DFT results

- Nb2RuNi in P4/mmm, on the lattice of W2RuNi: HSE06 calculated electronic band gap 0.0 eV
- BNbO4 in F-43m, +2% biaxial strain in the (001) plane, other dimensions held: r2SCAN+D3(BJ) calculated electronic band gap 4.7 eV
- Mg2Sr in I41/amd: HSE06 calculated electronic band gap 0.0 eV
- rubidium tribromide (RbBr3) in P-1, on the lattice of KBr3: LDA calculated electronic band gap 1.3 eV
- Ba2PtCu in R3m: rSCAN calculated electronic band gap 0.0 eV
- Mg4NbPN6 in Cm: rVV10 calculated electronic band gap 2.3 eV
- PbSnSSe in P2/m: LDA (VWN) calculated electronic band gap 0.0 eV
- KCuSe in P63/mmc: HSE06 calculated electronic band gap 1.3 eV
- Rh4CuAl5 in P4/mmm: LDA calculated electronic band gap 0.0 eV
- LaIrCuZn in R3m, on the lattice of SrIrCuZn: PBEsol+SOC calculated electronic band gap 0.0 eV
- Cu2MnSiSe4 in I-42m, +1.6% biaxial strain in the (001) plane, other dimensions held: M06-SX calculated electronic band gap 2.0 eV
- AgBiF4 in I41/amd, +2.4% biaxial strain in the (001) plane: CAM-B3LYP calculated electronic band gap 8.2 eV